First-principles data

According to DFT (PBEsol), the band of the twist of SiH2 bonded to Ge and Si (one mode per cell) at the reacting site before the step SiH2* → SiH* + H* (bridging neighbouring atoms of two dimers in one row (Si and Ge)) on (2×1)-reconstructed Si(001) with all other surface sites left bare (in-plane cell area of 2.4 nm²) has a harmonic wavenumber of 551 cm-1.